DFT results

At the HSE06 hybrid DFT level, the Ti-Y pair (Ti$_{Hf}$–Y$_{Hf}$) in ZrHfO$_4$ in Pc (polar orthorhombic phase, Hf and Zr in alternate (001) planes, charge 0, spin 1/2, about C1 symmetry, nucleus: Zr with 7 O at 2.03 to 2.29 Å, 2.27 Å from the atom with the most spin) (remark: hardly checked against measurements for such a metal; a lower, rearranged state exists; the isotropic part lacks core polarization) shows an axial ⁹¹Zr hyperfine coupling b (A∥ = a + 2b) of -0.51 MHz. At the r2SCAN on HSE06 geometries level, the Cl-F pair (Cl$_{O}$–F$_{O}$) in monoclinic ZrO$_2$ (charge -1, spin 1/2, on the O site with 3 Zr at a mean 2.09 Å and the O site with 3 Zr at a mean 2.09 Å, about C1 symmetry, nucleus: Zr with 5 O at 2.11 to 2.27 Å, 1 F at 2.35 Å and 1 Cl at 2.41 Å, 4.52 Å from the atom with the most spin) (remark: hardly checked against measurements for such a metal; this charge is never the stable one; the orbital term is left out, and may be large; the isotropic part lacks core polarization; in a test radical the isotropic part was over 25% off the all-electron value) shows an axial ⁹¹Zr hyperfine coupling b (A∥ = a + 2b) of 0.49 MHz.